Calculated properties

compound	symmetry	system	functional	remark	result
ZnHgTe₂	P4̄m2	Te monovacancy, growth conditions giving the lowest defect formation energy	r2SCAN+rVV10 with HSE06 band edges	further charges may be stable	defect formation enthalpy with the Fermi energy at midgap 1.43 eV
AgNa₄F₅	Immm	native Ag interstitial	HSE06	-	trap level Et − Ev (+/−) 2.67 eV; trap depth Ec − Et (+/−) 1.01 eV
Ag₂CaO₄	I4₁/a	H in an interstitial position	HSE06	further charges may be stable	trap level Et − Ev (+/0) 1.82 eV; trap depth Ec − Et (+/0) 0.66 eV
Ba4TiP4	P-43n	(210) surface, ending in P (out of Ba5P2) over Ba, P, Ba2P (out of Ba5P), Ti, 4 Ba (out of Ba5P) and P, from the bulk band edges	r2SCAN+rVV10	-	E_vac − E_VBM 3.36 eV
YP₅	P2₁/m	P-site Si, 4f position, fractional coordinates 0.38, 0.59, 0.05	HSE06	-	trap level Et − Ev (0/−) 0.20 eV; trap depth Ec − Et (0/−) 0.51 eV
C16H36Ag2N4O5	C2	(20-1) surface, ending in H over H and CH5N	r2SCAN+rVV10	-	surface energy per unit area 0.15 J m⁻²
(1110) Zn₂CdMg₂Te₅ surface	I4̄m2	terminated by Zn2CdMg2Te5 over Zn2CdMg2Te5	r2SCAN+rVV10	-	surface energy per unit area 0.43 J m⁻²
CaCo₄Te₄O₁₂Cl₂	C2/c	-	r2SCAN+U+rVV10	-	E_above_hull 2 meV atom⁻¹; theoretical density 4.88 g/cc; SOC-corrected formation energy -1.432 eV atom⁻¹